bare (10-10) β-Si3N4, surface Si atom (bonded to 3 N, and to O of the adsorbate; 0.5 Å above the adsorbate-free surface's top heavy atom) beside intact adsorbed acetic acid, adsorption density 0.76 nm⁻²
functional: r2SCAN+rVV10
remark: at best metastable, as a reacted form is lower; a bond of the surface opens
Si-N bond length (min): 1.71 angstrom
longest Si–N bond length: 1.79 angstrom
d(Si–O_ads): 1.64 angstrom